Task: estimate the r²SCAN+rVV10 result for a Ga atom (bonded to 3 N, and to O of the surface) of intact adsorbed Ga(NMe2)3 on a-InGaZnO₄ (6.9 OH/nm²) (adsorption density 0.86 nm⁻²) (remark: one small patch, and a learned potential made the glass; the surface is metastable, as it has a lower form; a bond of the surface opens).
Answer: smallest bonded Ga–N distance 1.88 Å, longest Ga–N bond length 2.00 Å, Ga–O(surf) bond length 1.85 Å and vertical offset Δz from the highest non-H atom of the pre-adsorption surface 1.2 Å

Q: What does r²SCAN+rVV10 give for a surface Ga atom (bonded to 3 N, and to Cl of the adsorbate; level with the adsorbate-free surface's top heavy atom; one of 2 alike) beside intact adsorbed TiCl4 on clean GaN(101̄0) (adsorption density 1.01 nm⁻²) (remark: partly dissociated, with a bond stretched by over 18%)?
A: The smallest bonded Ga–N distance is 1.84 Å, the longest Ga–N bond length is 1.95 Å and the surface–adsorbate Ga–Cl bond length is 2.38 Å.